Task: estimate the r2SCAN+rVV10 result for an O atom (in C8H10O2Ru; bonded to C, and to Hf of the surface) of the adsorbed product of the step Ru(dmbd)(CO)3 → Ru(dmbd)(CO)2* + CO (dmbd = 2,3-dimethylbutadiene) on hydroxylated m-HfO2(-111) with terminal and bridging OH coverages of 2.3 and 2.3 nm⁻² (surface coverage 0.76 nm⁻²) (remark: the product may have lower forms).
Answer: O–C bond length 1.18 Å, adsorbate–surface O–Hf bond length 2.40 Å and vertical distance above the highest heavy atom of the adsorbate-free surface 0.7 Å

Task: estimate the r2SCAN+rVV10 result for an O atom (bonded to C and Sn, and to Cu of the surface; one of 2 alike) of intact adsorbed Sn(OMe)4 on clean Cu(111) surface (surface coverage 1.14 nm⁻²) (remark: partly dissociated, with a bond stretched by over 18%).
Answer: O–C bond length 1.42 Å, O–Sn bond length 2.16 Å, adsorbate–surface O–Cu bond length 2.02 Å and vertical distance above the highest heavy atom of the adsorbate-free surface 2.1 Å

Q: What does r2SCAN+rVV10 give for an O atom (bonded to C) of intact adsorbed CO on bare amorphous Al2O3 (coverage 0.90 per nm²) (remark: one small patch, and a learned potential made the glass)?
A: The O–C bond length is 1.12 Å and the vertical distance above the highest heavy atom of the adsorbate-free surface is 2.6 Å.

Task: estimate the r2SCAN+rVV10 result for an O atom (in C12H27HfO3; bonded to C and Hf; one of 3 alike) of reacted Hf(OtBu)4 (split into C12H27HfO3 (on O) and C4H9O (on Mo)) on Mo(110) slab with a p(2×1) array of O adatoms in threefold-coordinated hollows (½ monolayer) (surface coverage 0.55 nm⁻²) (remark: other products may be lower).
Answer: O–C bond length 1.42 Å, O–Hf bond length 1.91 Å and vertical distance above the highest heavy atom of the adsorbate-free surface 3.0 Å